Task: estimate the LAK result for LuRu2Si2 (space group I4/mmm) (on the lattice of LaRu2Si2).
Answer: density of states N(E) averaged over approximately E_F ± 0.2 eV 0.495 states/eV per atom

Q: What does WC give for nickeline (NiAs) (under 8 GPa pressure)?
A: The density of states N(E) averaged over approximately E_F ± 0.2 eV is 0.511 states/eV per atom and the average electron speed at the Fermi level is 6.074 10⁵ m/s.